{"formula": "IrH(PF3)2 on Ir(111)", "xc": "rev-vdW-DF2", "remark": "some starts fell apart, so it may be short-lived", "shortest bond between an Ir atom of the adsorbate and an Ir atom of the surface [Å]": 2.60, "d(H_ads–Ir_surf), shortest [Å]": 1.89, "d(Ir–P) in the adsorbate [Å]": 2.19, "length of the longest F-P bond within the adsorbed species [Å]": 1.58, "d(Ir–H) in the adsorbate [Å]": 1.70}
{"formula": "Ir(CH3C(O)CHC(CH2)O)(acac) adsorbed on Al/Ir-terminated IrAl(110)", "case": "acac: acetylacetonate", "xc": "rev-vdW-DF2", "shortest bond between an Ir atom of the adsorbate and an Ir atom of the surface [Å]": 2.60, "d(Ir_ads–Al_surf), shortest [Å]": 2.83, "d(C_ads–Ir_surf), shortest [Å]": 2.19, "d(C_ads–Al_surf), shortest [Å]": 2.43, "d(O_ads–Al_surf), shortest [Å]": 1.86, "longest carbon-carbon bond length in the adsorbate [Å]": 1.51}